First-principles data

Ag7Br9O2V2 in #71
functional: r2SCAN+U+rVV10
maximum on-site magnetic moment: 1.64 μ_B
saturation magnetic polarisation Js: 0.00 T
abs((N_↑ − N_↓)/(N_↑ + N_↓)) at EF: 0.0 %
energy gain of the FM state over the most stable alternative spin configuration: -8 meV per magnetic atom

TlAgSe in P4/nmm, temperature: 300, doping: 20
functional: r2SCAN's bands with HSE06's correction to the gap (with spin-orbit coupling)
calculated band gap (+) or band overlap (−) with spin–orbit coupling: 0.73 eV

NaFeO2 in C2
functional: r2SCAN+U
crystallographic density Dx: 3.35 g/cc
energy relative to competing phases: 40 meV per atom
experiment: NaFeO2 (phase not stated): density 4.05 g/cm³

Cs2NaS4V in #70
functional: DFT-PBE
net magnetic moment μ: 0.00 μB/atom

F8Fe2Zn in #12
functional: r2SCAN+U
heat of formation: -2.55 eV atom⁻¹

Ba3Fe2MnO9 in #186
functional: DFT-HSE06
crystallographic density Dx: 6.32 g/cc

MnFeCoAs in I41/amd
functional: DFT-r2SCAN
crystallographic density Dx: 7.44 g/cc
energy relative to competing phases: 164 meV per atom
E_coh: 4.04 eV atom⁻¹
density of states at the Fermi level: 0.47 per eV per atom

Sb3Sc3Zr2 in #193
functional: DFT-PBE
heat of formation: -0.83 eV atom⁻¹

GdIrSi in #62
functional: DFT-r2SCAN
remark: the magnetic order is undecided
maximum on-site magnetic moment: 7.08 μ_B
saturation magnetic polarisation Js: 1.54 T
abs((N_↑ − N_↓)/(N_↑ + N_↓)) at EF: 13 %
energy gain of the FM state over the most stable alternative spin configuration: 1 meV per magnetic atom

InLaS2 in #166
functional: r2SCAN+rVV10
volume per atom: 28.5 Å3/atom

CMg2O4 in #227
functional: DD-r2SCANH
offset of the lowest direct gap above the band gap computed with DD-r²SCANH: 0.07 eV

Mn2NiPd in #123
functional: DFT-PBE
heat of formation: -0.18 eV atom⁻¹

Bi2Se4Zn in #227
functional: DFT-r2SCAN
volume per atom: 28.4 Å3/atom

CeHgLiMg in #129
functional: DFT-r2SCAN
volume per atom: 24.3 Å3/atom

Br4Cs2GeI2 in #12
functional: HSEsol
volume per atom: 37.6 Å3/atom

Tl4BaSnTe4 in R-3m
functional: DFT-HSE06
calculated band gap Eg: 1.03 eV

B6CrReTa in #156, spin polarization neglected
functional: DFT-r2SCAN
G: 256 GPa
Young's modulus: 603 GPa

Heusler GaRu2V
functional: DFT-r2SCAN
G: 131.3 GPa
Young's modulus: 337 GPa

MnO2Rb in #15
functional: r2SCAN+U
calculated band gap Eg: 2.58 eV

CaFe2O5Sr in #26
functional: a study of an altermagnet's splitting in HSE06 (with r2SCAN's k-mesh correction)
remark: from a coarse k-mesh
HSE06-calculated average altermagnetic (AM) splitting of opposite-spin bands: 0.013 eV

Cs2F4Sr in #139
functional: r2SCAN0
volume per atom: 23.7 Å3/atom

RhRuSbSc in #216
functional: DFT-r2SCAN
volume per atom: 16.4 Å3/atom

CrF6KPd in #129
functional: r2SCAN+U fit to orders
magnon band width W_mag (fit to spin configurations): 67 meV
Curie-Weiss temperature from energy mapping: 131 K
spin-wave stiffness D from energy mapping: 74 meV Å²

Be2EuSi2Yb in #164
functional: DFT-r2SCAN
net magnetic moment μ: 1.18 μB/atom